## organosilicate glass (SiCOH) in porous form (methyl:Si = 2:3, cell formula Si27C18O45H54), reaction Si-O + HCl → Si-Cl + H-O of one molecule with one Si-O bond, scissile bond of 1.63 Å chosen to give a low-energy transition structure, attacked Si center bearing 3 O and 1 C, departing O 2-fold coordinated by Si with a bond angle of 144°
r2SCAN on r2SCAN+rVV10 geometries results
remark: the same calculation in r2SCAN+rVV10 missed its lab check on reaction energies; the glass is a bond-switching model
ΔE_rxn (vs. free molecule + empty glass, negative = favourable): 0.06 eV

## Si(100)-(2×1):Cl with one Cl on each dimer atom, etch step (*Ge)SiCl3 + HCl(g) → *GeH + SiCl4(g) (HCl breaking the last Si-Ge back bond; once the site has reacted with 2 Cl2; Ge in place of two of the site's Si neighbours), cell area 1.18 nm²
HSE06-D3(BJ)//r2SCAN+rVV10 results
remark: not checked against measurements; includes the strain of a crowded layer; other bonds change too
ΔE (separated reactants → separated products): -2.42 eV
ΔE_rxn (separated reactants → adsorbed products, before desorption): -2.86 eV
product desorption energy: 0.44 eV

## reaction Ti(NH3)(Cp)* → Ti(Cp)* + NH3* on N/Ti-terminated TiN(100)
r2SCAN+rVV10//rev-vdW-DF2 results
remark: this method puts whole depositions too far uphill
reaction energy E_rxn, non-interacting separate adsorbates: 0.08 eV

## F-terminated amorphous Al2O3 (7.2 F nm⁻²), reaction HfCl4 → HfCl3* + Cl*, supercell area of 1.11 nm²
optB88-vdW//r2SCAN+rVV10 results
remark: not checked against measurements; one patch of a glass that a learned potential made; the slab has a lower form
E(adsorbed products) − E(separated reactants): -1.70 eV

## surface dissociation step CH3C(CH3)N* + * → CH3C(CH2)N* + H* on Ni/Si-terminated NiSi(111)
r2SCAN+rVV10//rev-vdW-DF2 results
remark: not checked against measurements
reaction energy E_rxn, non-interacting separate adsorbates: -0.60 eV

## elementary step CHCC(C)CHCHC* + O* → CCHCHC(C)CC* + OH* on Ir(211)
optB88-vdW//rev-vdW-DF2 results
remark: not checked against measurements
reaction energy E_rxn, non-interacting separate adsorbates: 0.34 eV

## bare copper(111), reaction [C2H5O]* + MoCl5 → Cl* + [C2H5O]MoCl4* at a full inhibitor layer of ethanol (bound by EtOH → C2H5O* + ½ H2; 4.7 per nm²), supercell area of 1.48 nm²
rev-vdW-DF2//r2SCAN+rVV10 results
remark: not checked against measurements
E(adsorbed products) − E(separated reactants): -2.54 eV
reaction energy between isolated reactants and isolated products: -1.22 eV

## bare tungsten(110), reaction C4H7O* → C3H7* + CO* at a full inhibitor layer of butanoic acid (bound by nPrCOOH → C4H7O* + O* + ½ H2; 4.0 per nm²), supercell area of 1.48 nm²
rev-vdW-DF2//r2SCAN+rVV10 results
remark: r2SCAN+rVV10 missed its lab check on layers' densities and losses; the products may lie far above their lowest places
reaction energy excluding product desorption: 1.65 eV

## bare Ru(0001), reaction Ru(PhEt)(Et-chd) → Ru(PhEt)* + Et-chd* (Ru(PhEt)(Et-chd) = (1-ethyl-1,4-cyclohexadiene)(ethylbenzene)ruthenium) at a full inhibitor layer of butanal (bound by butanal → C4H7O* + ½ H2; 3.8 per nm²), less one molecule per cell,, 1.57 nm² cell
rev-vdW-DF2//r2SCAN+rVV10 results
remark: not checked against measurements; a spectator ligand has slipped on or left its metal; the inhibitors move aside, over an unknown barrier
E(adsorbed products) − E(separated reactants): -1.01 eV

## surface dissociation step CH3C(C)CH2* + * → CH3C(C)CH* + H* on Al/Ni-terminated NiAl(110)
rev-vdW-DF2 results
remark: not checked against measurements
reaction energy E_rxn, non-interacting separate adsorbates: 0.19 eV

## the reaction CHC(C)CHCHC* → CHCHC* + CHCC* on Si-terminated NiSi2(111)
RPBE//rev-vdW-DF2 results
remark: not checked against measurements; the surface itself rearranges
reaction energy E_rxn, non-interacting separate adsorbates: 0.35 eV

## methylated amorphous SiO2 with 2.8 × 10¹⁴ Si-CH3/cm² and 1.4 × 10¹⁴ OH/cm² (SiOCH model), reaction O-H* + MoO2Br2 → O-MoO2Br* + HBr, supercell area of 1.45 nm²
ωB97M-V//r2SCAN+rVV10 results
remark: not checked against measurements; one patch of a glass that a learned potential made; the slab may have a lower form
E(adsorbed products) − E(separated reactants): -0.40 eV
reaction energy between isolated reactants and isolated products: -0.09 eV
desorption energy of the gaseous by-product: 0.31 eV